First-principles data

With HSE06, we obtain for C₂Mg₂O₃Si₂ in P3̄m1, No. 164 a calculated E_g of 3.07 eV.

Calculations on MgSn3Te4 in R3m with r²SCAN+rVV10 yield a calculated E_g of 0.90 eV.

Calculations on P₄Si₃ in P2₁/m, No. 11 with HSE06 yield a calculated E_g of 1.47 eV.

Calculations on Se₃SiZn in I4̄2d, No. 122 with HSE06 yield a calculated E_g of 3.07 eV.